Computed values

[DFT (PBEsol)] interstitial H at the (-111) twin boundary in monoclinic HfO2, charge +1, one solute atom per 1.32 nm² (remark: not checked against measurements; no finite-size charge correction; the two grains differ in potential): segregation energy at the most stable site, relative to an interstitial site in bulk HfO2 (negative = favourable) = -0.88 eV